Q: What does LDA give for perovskite-phase BaZrO$_3$ with Ca occupying 2 of the Ba sites in 8 formula units (one SQS supercell, lattice and ions fully relaxed) (remark: not checked against measurements; the perovskite cell's tilts and polarity may come from its cation order)?
A: The energy measured from the phase-separated perovskites 0.75 BaZrO$_3$ + 0.25 CaZrO$_3$ is 151.1 meV per formula unit.